When Na4SrSI4 (space group P4/nmm, #129) is calculated with diffusion Monte Carlo on cohesion (with LDA's fixed nodes), the DMC cohesive energy is 3.13 eV atom⁻¹.
When GeB4O7 (space group P1) is calculated with diffusion Monte Carlo on cohesion (with LDA's fixed nodes), the DMC cohesive energy is 6.29 eV atom⁻¹.
We ran diffusion Monte Carlo on cohesion (with LDA's fixed nodes) on AlAsO4 (space group I41md, #109) and found that its DMC cohesive energy is 5.16 eV atom⁻¹.
We ran diffusion Monte Carlo on cohesion (with LDA's fixed nodes) on Mg5I2O12 (space group R-3, #148) and found that its DMC cohesive energy is 4.02 eV atom⁻¹.
When TeO3 (space group R-3c) is calculated with diffusion Monte Carlo on cohesion (with LDA's fixed nodes), the DMC cohesive energy is 3.22 eV atom⁻¹.